DFT-r2SCAN predicts that CaBa$_4$Se$_3$S$_2$ (Cm, No. 8) (with the lattice vectors of CaPb$_4$Se$_3$S$_2$) has a static dielectric constant of 12.1.
DFT-PBEsol gives V$_3$Ge$_2$Sn (Imm2, No. 44) (remark: doubtful: it relaxed to a cell whose proportions differ from the given one's by over 8%) a net magnetization of 0.20 μB per atom.
r2SCAN+SOC predicts that Sc$_3$LiAl$_2$ (P4/mmm, No. 123) has a calculated E$_{gap}$ of 0.00 eV.
DFT-PBEsol gives Li2Ag2SeTe (P-6m2) an average volume per atom of 20.1 Å³ per atom.
PET-OMAD-S+D3(BJ) (machine-learned potential) predicts that Al$_4$As$_3$Sb (Pmm2, No. 25) (at p = 3 GPa) has an isotropic average of the lattice thermal conductivity tensor at room temperature of 26.25 W/(m K) and a κ$_l$,avg (300 K, no isotope scattering) of 26.49 W/(m K).
rigid-ion Morse (force field) predicts that SrMgO$_2$ (P3$_1$21, No. 152) has an elastic modulus C$_{44}$ of 20.76 GPa, a Poisson's ratio (Voigt–Reuss–Hill average) of 0.377, a longitudinal acoustic velocity (polycrystalline average) of 5.298 km s⁻¹, a v$_t$ (polycrystal) of 2.357 km s⁻¹ and a Debye temperature from elastic constants of 315.8 K.
DFT (LDA) predicts that Al$_3$GaS$_4$Te$_2$ (Cm, No. 8) has a near-Fermi-level density of states (DOS, window half-width ≈ 0.2 eV) of 0.063 states/eV per atom.
PET-OMat-S (machine-learned potential) predicts that MgZn$_5$Te$_6$ (P3m1, No. 156) has an isotropic shear modulus μ (Hill approximation) of 18.53 GPa, a modulus of elasticity (Hill average) of 48.21 GPa, an elastic modulus C$_{11}$ of 66.50 GPa, an elastic modulus C$_{12}$ of 31.11 GPa, an elastic modulus C$_{13}$ of 21.25 GPa and an elastic modulus C$_{33}$ of 82.82 GPa.